Calculated properties

Formula & Space group & Method & Electronic specific heat coefficient γ calculated with r2SCAN [mJ/(mol K²)] \\
\hline
orthorhombic Pr2GaAl2Ge & Pmm2, #25 & r2SCAN with the coupling to phonons & 6.91 \\
rhombohedral Y2Sc3Se5 & R-3m, #166 & r2SCAN with the coupling to phonons & 18.63 \\